DFT results

r²SCAN+SOC run on BaMgAu [No. 129], (101) face, 15.9 Å thick layer finished: electronic DOS in a window of about ±0.2 eV centered on the Fermi energy = 0.705 states/eV per atom
HSE06 run on ScPd7Ge2, (100) film, about 8 Å thick (on the ordered crystal's own axes), with Cu for the outermost Pd (remark: doubtful: the cells may differ in a second way, such as a distortion that only some of them made, so their differences needn't come from the stated change) finished: electronic DOS in a window of about ±0.2 eV centered on the Fermi energy = 0.315 states/eV per atom
WC run on BaGa2Al4, film with its surfaces parallel to the (110) planes, slab thickness of about 9 Å, surface indexed in the ordered cell (remark: doubtful) finished: electronic DOS in a window of about ±0.2 eV centered on the Fermi energy = 0.376 states/eV per atom
r2SCAN run on FePt2Ni8, film with its surfaces parallel to the (100) planes, slab thickness of about 12 Å, surface indexed in the ordered cell finished: electronic DOS in a window of about ±0.2 eV centered on the Fermi energy = 0.838 states/eV per atom, spin polarization around the Fermi energy = -64.79 %, largest atomic spin magnetic moment = 3.119 Bohr magnetons
LDA run on Hf2Ge [No. 140], (101) face, 4.1 Å thick layer finished: electronic DOS in a window of about ±0.2 eV centered on the Fermi energy = 1.084 states/eV per atom
r2SCAN run on Pt5P2 [No. 15], (001) face, 7.3 Å thick layer finished: electronic DOS in a window of about ±0.2 eV centered on the Fermi energy = 0.515 states/eV per atom
SCAN+rVV10 run on ScSbSe [P4/nmm], (110) surface, 13.4 Å film (remark: doubtful) finished: electronic DOS in a window of about ±0.2 eV centered on the Fermi energy = 0.477 states/eV per atom
PBEsol run on AlB2-type yttrium disilicide, (10-11) face, 15.7 Å thick layer finished: electronic DOS in a window of about ±0.2 eV centered on the Fermi energy = 0.514 states/eV per atom
TM run on Sr3ZnIn [No. 63], (001) face, 11.3 Å thick layer finished: electronic DOS in a window of about ±0.2 eV centered on the Fermi energy = 0.650 states/eV per atom
r²SCAN+D3(BJ)-ATM run on hcp Ru [P63/mmc], (10-11) surface, 6.1 Å film finished: electronic DOS in a window of about ±0.2 eV centered on the Fermi energy = 1.388 states/eV per atom
PBEsol run on Ta3Pd [No. 65], (100) face, 6.9 Å thick layer finished: electronic DOS in a window of about ±0.2 eV centered on the Fermi energy = 1.223 states/eV per atom
HSE06 run on Nb5In [No. 123] finished: electronic DOS in a window of about ±0.2 eV centered on the Fermi energy = 0.636 states/eV per atom
r2SCAN run on MgTi [No. 129] finished: electronic DOS in a window of about ±0.2 eV centered on the Fermi energy = 0.535 states/eV per atom, Fermi-surface average of v_F = 3.020 10⁵ m/s
SCAN+rVV10 run on Ta2VC2, film with its surfaces parallel to the (11-20) planes, slab thickness of about 9 Å, surface indexed in the ordered cell finished: electronic DOS in a window of about ±0.2 eV centered on the Fermi energy = 0.579 states/eV per atom
optB88-vdW run on MgSc2Pd3 [No. 123], (110) face, 9.3 Å thick layer finished: electronic DOS in a window of about ±0.2 eV centered on the Fermi energy = 0.543 states/eV per atom
PBEsol run on PtSeTe [No. 11] finished: electronic DOS in a window of about ±0.2 eV centered on the Fermi energy = 0.352 states/eV per atom
r2SCAN run on MgPdAu6 [No. 69] finished: electronic DOS in a window of about ±0.2 eV centered on the Fermi energy = 0.292 states/eV per atom
HISS+SOC run on PdCu3 [No. 139] finished: electronic DOS in a window of about ±0.2 eV centered on the Fermi energy = 0.207 states/eV per atom, Fermi-surface average of v_F = 12.28 10⁵ m/s
vdW-DF-cx run on CaLaNiCu [Amm2], (010) surface, 3.9 Å film (remark: doubtful) finished: electronic DOS in a window of about ±0.2 eV centered on the Fermi energy = 0.767 states/eV per atom
r2SCAN run on YbRu2Ge2 [No. 139], (100) face, 8.4 Å thick layer (remark: doubtful: the average over energy may be far from the value at the Fermi level itself, and can even change the other way) finished: electronic DOS in a window of about ±0.2 eV centered on the Fermi energy = 1.773 states/eV per atom
r2SCAN run on YZr2Ga [No. 63], (110) face, 12.5 Å thick layer finished: electronic DOS in a window of about ±0.2 eV centered on the Fermi energy = 1.019 states/eV per atom
PBEsol run on Cu3GeO4 [Pmn21], (010) surface, 10.9 Å film (remark: doubtful: the average over energy may be far from the value at the Fermi level itself, and can even change the other way) finished: electronic DOS in a window of about ±0.2 eV centered on the Fermi energy = 0.532 states/eV per atom
PBEsol run on Fe2Ir3 [R-3m] finished: electronic DOS in a window of about ±0.2 eV centered on the Fermi energy = 1.097 states/eV per atom, spin polarization around the Fermi energy = 7.13 %, Voigt–Reuss–Hill shear modulus = 179.3 GPa, Hill Young's modulus E_H = 443.6 GPa, C11 = 566.8 GPa, C12 = 158.5 GPa
r²SCAN+SOC run on Sc2SiSe [Cmcm], (110) surface, 7.6 Å film finished: electronic DOS in a window of about ±0.2 eV centered on the Fermi energy = 0.750 states/eV per atom